Formula; Space group; System; Method; Remark; Result
BiSbSeTe2; R3m; two-dimensional crystal, 1 layer; PBE+D3(BJ); -; "average nearest-neighbor distance 3.010 Å; thickness t measured between outermost atomic centres 7.183 Å; lattice parameter along the a axis 4.218 Å"
NiBr2; -; Te substituting for Br in a sheet, 1 in 24; r²SCAN; -; substitutional energy 2.16 eV
La2PbSnO6; R-3; neutral vacant O site (VO), 30-atom cell; PBE0@PBE; -; "calculated maximum bandgap in the neighbourhood of the Fermi energy 3.175 eV; calculated HOMO-LUMO gap 3.175 eV"
(11-20)-oriented Pb4SnSe4Te surface; R3m; 6.5 Å film; PW91; -; VBM depth below vacuum 4.46 eV
GeSi2N4; P21/m; -; HSE06@PBE; -; calculated band gap 4.97 eV
In2GeSiO7; Cm; Al replacing Ge (AlGe), 1 in 4; AM05; -; "total spin moment per cell 1 μB; max. atomic spin moment ms 0.329 μB"
Ti2NbVO8; P1; -; HSE; -; max. atomic spin moment ms 1.446 μB
(11-20)-oriented Cd2SeTe surface; R3m; 4.5 Å film; HSE06@PBE; -; electron affinity 3.32 eV
(11-20)-oriented In2AlNSb2 surface; P3m1; 6.2 Å film; GGA-PBEsol; doubtful: the gap is so narrow that the bands may be crossed or inverted; calculated band gap 0.14 eV
(001)-oriented MnP-type platinum monogermanide surface; -; 6.2 Å film; SevenNet-l3i5 (machine-learned potential); -; specific surface energy 0.80 J m⁻²
MnBi2Se2Te2; R3m; two-dimensional crystal, 1 layer; rev-vdW-DF2; -; "average nearest-neighbor distance 2.881 Å; thickness t measured between outermost atomic centres 10.51 Å; lattice parameter along the a axis 4.177 Å"
Ga6As3PN2; P1; -; r2SCAN+rVV10; doubtful; directional harmonic mean hole mass ⟨1/mh*⟩⁻¹ 0.468 m₀